First-principles data

formula & space group & system & theory & average distance from the Li site to its 9 nearest neighbors [Å] \\
\hline
PtLiSb3 & I4mm & on the lattice of PtZnSb3 & PBE+D3(BJ) & 2.863 \\